Simulation summary

With HSE06, we obtain for MnCoSe2 (P-4m2, tetragonal) (remark: doubtful) a net moment of 0.5 μB/atom. Calculations on TaNi7As2 (I4/mmm, tetragonal) with PBEsol yield an elastic constant C33 of 226.4 GPa, an elastic constant C44 of 96.31 GPa, a Poisson's ratio (Hill average) of 0.365, a longitudinal speed of sound in a polycrystal of 5.245 km/s, a transverse speed of sound in a polycrystal of 2.421 km/s and an elastic Debye temperature of 348.5 K. With r2SCAN, we obtain for the (110) surface of Mg5LaAg4 (P4/mmm, tetragonal) (film thickness 9.3 Å) a mean distance to the nearest neighbour of 2.831 Å, a distance between the film's outermost nuclei of 7.327 Å and a shortest distance between two atoms of 2.754 Å. Calculations on Ag2ZnIn2S5 (Cm, monoclinic) with HSE06 yield a calculated band gap of 1.3 eV. Calculations on the neutral B interstitial (B_i) in Ba2CaMg3 (P4/mmm, tetragonal) (24-atom host supercell) with LDA yield a density of states within about 0.4 eV of the Fermi level of 0.843 states/eV per atom. Calculations on MgHfSn2 (R-3m, rhombohedral) with MVS yield a density of states within about 0.2 eV of the Fermi level of 0.349 states/eV per atom and a mean Fermi velocity of 8.910 10⁵ m/s. With r2SCAN, we obtain for the (110) surface of Fe4Pt (I4/m) (4.6 Å film) a density of states within about 0.2 eV of the Fermi level of 1.000 states/eV per atom, a spin polarisation near the Fermi level of -69.01 % and a largest spin moment on one atom of 3.254 μB. Calculations on CaAg2Ge2 (Fmmm) with AM05 yield a density of states within about 0.4 eV of the Fermi level of 0.325 states/eV per atom. Calculations on a Fe-for-Cu substitution (Fe_Cu) in TiCu2Al (P63/mmc, hexagonal) (1 in every 16 substituted) with r2SCAN yield a lattice constant a of 4.099 Å, a lattice constant c of 7.592 Å, a mean distance from the doped site to its 11 nearest neighbours of 2.554 Å and a change in volume per atom of -0.321 %. Calculations on Ge substituting for In (next to 2 N) in In4N3As (Pmm2) (1 in 16) with r2SCAN+SOC yield a density of states within about 0.4 eV of the Fermi level of 0.077 states/eV per atom. With MVS, we obtain for a (11-20)-oriented film of TiAuAl (≈9-Å-thick layer) a work function of 4.6 eV. With PBEsol, we obtain for the (100) surface of MgY4In3 (I4/mmm, tetragonal) (film thickness 13.1 Å) a density of states within about 0.2 eV of the Fermi level of 0.899 states/eV per atom. With r2SCAN+rVV10, we obtain for Nb3MoS7Se (R3m, rhombohedral) a lattice constant a of 3.317 Å and a lattice constant c of 73.36 Å. Calculations on Ba4CuPt7 (Cmm2, orthorhombic) (near configuration) with r2SCAN yield a density of states within about 0.4 eV of the Fermi level of 0.421 states/eV per atom and an interaction energy of the pair (negative for attraction) of 0.111 eV. Calculations on Sc5Cu5O13 (P1, triclinic) with LDA yield a largest spin moment on one atom of 0.033 μB. Calculations on Cs4Pb2Cl4I3Br (Amm2, orthorhombic) with optB88-vdW yield an energy of formation of -2.0 eV/atom.